Calculated properties

[RPBE] TaNbTe8 [P422], (100) surface, 6.6 Å film (remark: doubtful: it includes the strain energy of another functional's geometry): specific surface energy = 0.05 J/m²
[MACE-MPA-0 (machine-learned potential)] Cu3Al2 [C2/m], (001) surface plane, 8.5 Å film: specific surface energy = 1.39 J/m²
[DFT-PBE] InGa2Al2As5 [Cm], (010) surface plane, 8.2 Å film: specific surface energy = 0.57 J/m²
[DFT-PBE] Mg2ZnO3 [Immm], (001) surface plane, 18.1 Å film: specific surface energy = 1.99 J/m²
[PET-OMat-S (machine-learned potential)] InGaAlP3 [Cm], (010) surface plane, 6.0 Å film: specific surface energy = 0.76 J/m²
[DFT-PBE] GeSiO4 [Cc], (010) surface, 13.3 Å film: specific surface energy = 1.50 J/m²
[DFT-PBE] face-centered cubic Cu, (001) surface plane, 5.5 Å film: specific surface energy = 1.45 J/m²; vs experimental value: Cu (Fm-3m): mean surface energy = 1.72 J/m² (polycrystal)
[PET-OMat-S (machine-learned potential)] Cd2Hg2SeTe3 [P3m1], (11-20) surface plane, 4.5 Å film: specific surface energy = 0.10 J/m²